DFT results

When the (110) face of SrPt₂In₃ in Cmcm (13.5 Å thick layer) is calculated with HSE06 (remark: doubtful: it includes the strain energy of another functional's geometry), the surface energy is 0.88 J/m^2.

We ran r²SCAN on the (100) face of AgGaS₂ in Pmn2₁ (5.8 Å thick layer) and found that its surface energy is 0.30 J/m^2.

When the (001) face of Ti₄CSb₂ in I4/mmm (14.0 Å thick layer) is calculated with PBEsol, the surface energy is 0.81 J/m^2.

When the (100) face of Na₂CN₂ in C2/m (11.8 Å thick layer) is calculated with r2SCAN+D3(BJ), the surface energy is 0.84 J/m^2.

We ran LAK on the (101̄0) face of InAl₂P₂As in P6₃mc (10.4 Å thick layer) (remark: doubtful: it includes the strain energy of another functional's geometry) and found that its surface energy is 0.65 J/m^2.

When the (010) face of RbInP in C2/m (10.4 Å thick layer) is calculated with WC (remark: doubtful: it includes the strain energy of another functional's geometry), the surface energy is 0.48 J/m^2.

When the (100) face of Pd₆CuAl₂ in Fmmm (8.0 Å thick layer) is calculated with HSE06 (remark: doubtful: it includes the strain energy of another functional's geometry), the surface energy is 1.48 J/m^2.

When the (010) face of Na₂TlAs in P2₁/m (4.5 Å thick layer) is calculated with HSE06, the surface energy is 0.31 J/m^2.

We ran PBEsol on the (100) face of orthorhombic SrCuO₂ (7.2 Å thick layer) and found that its surface energy is 0.92 J/m^2.

When the (112̄0) face of HgAs₂ in P3̄m1 (11.1 Å thick layer) is calculated with r²SCAN (remark: doubtful: it includes the strain energy of another functional's geometry), the surface energy is 0.13 J/m^2.

We ran HISS on the (10-11) surface of Zr6Mn7 in R-3m (12.5 Å film) (remark: doubtful: it includes the strain energy of another functional's geometry) and found that its surface energy is 2.20 J/m^2.

When the (100) surface of SrTe3 in P-421m (3.9 Å film) is calculated with PBEsol, the surface energy is 0.35 J/m^2.

We ran HSE12s on the (001) surface of Ti3W in Cmcm (4.4 Å film) (remark: doubtful: it includes the strain energy of another functional's geometry) and found that its surface energy is 2.12 J/m^2.

In the lab, Ga (Cmce) shows a mean surface energy of 0.767 J/m² (283 to 293 K). We ran r2SCAN+D3(BJ) on the (010) face of Ga in Cmcm (12.0 Å thick layer) and found that its surface energy is 0.91 J/m^2.

We ran r²SCAN on the (100) face of CaNiGe in P4/nmm (10.3 Å thick layer) and found that its surface energy is 0.98 J/m^2.

We ran r²SCAN on the (101̄0) face of Fe₃Sn in P6₃/mmc (13.9 Å thick layer) (remark: doubtful: it includes the strain energy of another functional's geometry) and found that its surface energy is 1.12 J/m^2.

When the (0001) face of Fe₂Ni₇ in P3̄1m (6.0 Å thick layer) is calculated with optB88-vdW (remark: doubtful: it includes the strain energy of another functional's geometry), the surface energy is 2.34 J/m^2.

When the (110) face of half-Heusler TaIrGe (12.6 Å thick layer) is calculated with SG4 (remark: doubtful: it includes the strain energy of another functional's geometry), the surface energy is 2.70 J/m^2.

When the (110) face of LaZnAl in C2/m (7.9 Å thick layer) is calculated with r2SCAN+SOC (remark: doubtful: it includes the strain energy of another functional's geometry), the surface energy is 1.37 J/m^2.

We ran HSE06 on the (100) surface of Hf2Co2In in P4/mbm (10.6 Å film) (remark: doubtful: it includes the strain energy of another functional's geometry) and found that its surface energy is 1.96 J/m^2.

When the (100) face of Ti₅AlPb₂ in I4/mcm (10.6 Å thick layer) is calculated with HSE06 (remark: doubtful: it includes the strain energy of another functional's geometry), the surface energy is 1.56 J/m^2.

When the (100) face of NiSi in Pmmn (5.9 Å thick layer) is calculated with r²SCAN, the surface energy is 1.62 J/m^2.

We ran LDA on the (11-20) surface of AlBNP in P3m1 (9.5 Å film) (remark: doubtful: it includes the strain energy of another functional's geometry) and found that its surface energy is 1.62 J/m^2.

We ran PET-MAD-S 1.6 (machine-learned potential) on the (110) face of La₂AlSi in P2₁/m (10.0 Å thick layer) and found that its surface energy is 1.16 J/m^2.

When the (110) face of Sc₅IrNi₄ in P4/mmm (8.8 Å thick layer) is calculated with r²SCAN, the surface energy is 1.52 J/m^2.

When the (010) face of Ba₂CN₂Br₂ in C2/m (6.9 Å thick layer) is calculated with r2SCAN+SOC, the surface energy is 0.37 J/m^2.

We ran r2SCAN+SOC on the (010) face of InGaS₂Se in Cm (7.6 Å thick layer) (remark: doubtful: it includes the strain energy of another functional's geometry) and found that its surface energy is 0.30 J/m^2.

When the (110) face of Ti₅Mn₄Co in P4/mmm (4.2 Å thick layer) is calculated with r2SCAN+rVV10 (remark: doubtful: it includes the strain energy of another functional's geometry), the surface energy is 2.22 J/m^2.

When the (100) face of Li₂O in P4₂/mnm (10.7 Å thick layer) is calculated with r2SCAN+D4, the surface energy is 1.01 J/m^2.

When the (010) face of Ca₂Bi₃ in C2/m (9.0 Å thick layer) is calculated with HSE06 (remark: doubtful: it includes the strain energy of another functional's geometry), the surface energy is 0.72 J/m^2.

When the (110) surface of YSc2Ir3 in P4/mmm (9.1 Å film) is calculated with LDA (remark: doubtful: it includes the strain energy of another functional's geometry), the surface energy is 1.96 J/m^2.

When the (100) face of BaZn₂AlSn in I4mm (9.2 Å thick layer) is calculated with HSE12+SOC (remark: doubtful: it includes the strain energy of another functional's geometry), the surface energy is 0.78 J/m^2.